Calculated properties

compound  symmetry  system  theory  remark  result
Rb4HgP2  No. 166  constrained to the K4HgP2 lattice  PBEsol  -  mean distance to the nearest neighbour 2.899 Å; mean distance from the Rb site to its first shell of neighbours 3.610 Å
CaSn2O3  P4/nmm  on the lattice of PbSn2O3  rev-vdW-DF2  -  mean distance to the nearest neighbour 2.215 Å; mean distance from the Ca site to its 4 nearest neighbours 2.183 Å
NaBiS2  R-3m  +3% uniaxial strain along [11-20], other dimensions held  PBEsol  -  mean distance to the nearest neighbour 2.845 Å; shortest distance from S to its first shell of neighbours 2.825 Å; longest distance from S to its first shell of neighbours 2.968 Å
spinel trinickel tetrasulfide  -  -2.4% (001) biaxial strain, out-of-plane dimension fixed  PBEsol  -  mean distance to the nearest neighbour 2.141 Å; shortest distance from Ni to its first shell of neighbours 2.112 Å; longest distance from Ni to its first shell of neighbours 2.228 Å
hafnon (hafnium silicate)  -  strained +1.5% in shear between [110] and [001]  PBEsol  -  mean distance to the nearest neighbour 1.709 Å; shortest distance from Hf to its first shell of neighbours 2.098 Å; longest distance from Hf to its first shell of neighbours 2.259 Å
gallium selenide (GaSe)  -  freestanding sheet, uniaxial strain εyy = +1.5%, y in-plane and ⊥ shortest lattice vector  PBE  -  mean distance to the nearest neighbour 2.484 Å; height between the outermost atoms 4.793 Å; shortest distance from Se to its first shell of neighbours 2.497 Å; longest distance from Se to its first shell of neighbours 2.510 Å; transverse strain in the plane -0.320 %
IrCo3Si4  No. 146  -3% (0001) biaxial strain, out-of-plane dimension fixed  PBE  -  mean distance to the nearest neighbour 2.310 Å; shortest distance from Si to its first shell of neighbours 2.302 Å; longest distance from Si to its first shell of neighbours 2.872 Å
zirconium nitride chloride (ZrNCl)  -  freestanding sheet, uniaxial strain εyy = -1.5%, y in-plane and ⊥ shortest lattice vector  r²SCAN  -  mean distance to the nearest neighbour 2.323 Å; height between the outermost atoms 6.256 Å; shortest distance from Zr to its first shell of neighbours 2.119 Å; longest distance from Zr to its first shell of neighbours 2.177 Å; transverse strain in the plane 0.652 %
Cd2SbCl  No. 166  constrained to the Cd2AsCl lattice  PBE  -  mean distance to the nearest neighbour 2.887 Å; mean distance from the Sb site to its 6 nearest neighbours 2.863 Å
ordered Hf0.375Ti0.625N  No. 10  +3% (001) biaxial strain, out-of-plane dimension fixed  r²SCAN  -  mean distance to the nearest neighbour 2.191 Å; shortest distance from Ti to its first shell of neighbours 2.145 Å; longest distance from Ti to its first shell of neighbours 2.289 Å
HfSiC2  No. 186  +1.6% (0001) biaxial strain, out-of-plane dimension fixed  PBE  -  mean distance to the nearest neighbour 1.997 Å; shortest distance from Si to its first shell of neighbours 1.912 Å; longest distance from Si to its first shell of neighbours 2.031 Å
ordered MoSe0.5Te1.5  No. 156  +1% (0001) biaxial strain, out-of-plane dimension fixed  rev-vdW-DF2  -  mean distance to the nearest neighbour 2.676 Å; shortest distance from Te to its first shell of neighbours 2.724 Å; longest distance from Te to its first shell of neighbours 2.736 Å
TaCo2  No. 227  constrained to the TaRu2 lattice  PBE  -  mean distance to the nearest neighbour 2.692 Å; mean distance from the Co site to its 6 nearest neighbours 2.546 Å
Na2LiClBr2  No. 156  -3% (0001) biaxial strain, out-of-plane dimension fixed  PBE  -  mean distance to the nearest neighbour 2.780 Å; shortest distance from Cl to its first shell of neighbours 2.673 Å; longest distance from Cl to its first shell of neighbours 2.799 Å
LaIr3  No. 166  under uniaxial strain of +1% in the [1-100] direction  r²SCAN  doubtful: the cells may differ in a second way, such as a distortion that only some of them made, so their differences needn't come from the stated change  mean distance to the nearest neighbour 2.742 Å; shortest distance from Ir to its first shell of neighbours 2.610 Å; longest distance from Ir to its first shell of neighbours 2.794 Å; mean transverse strain -0.426 %
GaSbSTe2  -  freestanding sheet  PBEsol  -  mean distance to the nearest neighbour 2.739 Å; height between the outermost atoms 6.617 Å; lattice constant a 4.008 Å; mean distance from the Ga site to its 6 nearest neighbours 2.829 Å
SnS2  -  sheet, +0.75% biaxial strain in its plane  PBE  -  mean distance to the nearest neighbour 2.605 Å; height between the outermost atoms 2.939 Å; shortest distance from Sn to its first shell of neighbours 2.605 Å; longest distance from Sn to its first shell of neighbours 2.605 Å
K4GeCS6  No. 8  constrained to the Ag4GeCS6 lattice  PBE  -  mean distance to the nearest neighbour 2.286 Å; mean distance from the K site to its first shell of neighbours 3.047 Å
ordered AlAs0.5Sb0.5  No. 160  +1% (0001) biaxial strain, out-of-plane dimension fixed  PBEsol  -  mean distance to the nearest neighbour 2.532 Å; shortest distance from Al to its first shell of neighbours 2.474 Å; longest distance from Al to its first shell of neighbours 2.673 Å
MnCuTe2  No. 164  strained +1.5% in shear between [11-20] and [0001]  PBE  -  mean distance to the nearest neighbour 2.793 Å; shortest distance from Cu to its first shell of neighbours 2.784 Å; longest distance from Cu to its first shell of neighbours 2.963 Å
orthorhombic cobalt diantimonide  -  -3% (010) biaxial strain, out-of-plane dimension fixed  PBEsol  -  mean distance to the nearest neighbour 2.473 Å; shortest distance from Co to its first shell of neighbours 2.473 Å; longest distance from Co to its first shell of neighbours 2.481 Å
pre-perovskite PTO  -  +3% (001) biaxial strain, out-of-plane dimension fixed  PBE  -  mean distance to the nearest neighbour 1.936 Å; shortest distance from O to its first shell of neighbours 1.795 Å; longest distance from O to its first shell of neighbours 1.969 Å
Zr3Sc  Pm-3m  +3.38% shear strain between [110] and [001]  PBE  -  mean distance to the nearest neighbour 3.166 Å; shortest distance from Sc to its first shell of neighbours 3.166 Å; longest distance from Sc to its first shell of neighbours 3.242 Å
SrCo2O3  Cmmm  +1.6% biaxial strain in the (010) plane, other dimensions held  PBE  -  mean distance to the nearest neighbour 2.006 Å; shortest distance from Co to its first shell of neighbours 1.852 Å; longest distance from Co to its first shell of neighbours 1.951 Å